First-principles data

compound	space group	method	E<sub>form</sub> [eV atom⁻¹]
Zr<sub>2</sub>Mo<sub>3</sub>WN<sub>6</sub>	Cm	PET-MAD-S 1.6 (machine-learned potential)	-0.85